{"formula": "bare monoclinic ZrO2(-111)", "xc": "HSE06//r²SCAN+rVV10", "remark": "a thin slab's edges, which may be those of its other face", "VBM energy with respect to the vacuum level [eV]": -7.54, "E_C relative to E_vac [eV]": -2.34}
{"formula": "an isolated pair of neutral S and I atoms", "case": "lowest electronic state found, relative to the separate atoms", "xc": "scalar-relativistic PBE0", "remark": "not checked against measurements", "interatomic potential at 1.2 Å [eV]": 71.04, "interatomic potential at 1.3 Å [eV]": 47.09, "interatomic potential at 1.4 Å [eV]": 30.24, "interatomic potential at 1.5 Å [eV]": 18.61, "interatomic potential at 1.6 Å [eV]": 10.75, "interatomic potential at 1.8 Å [eV]": 2.115}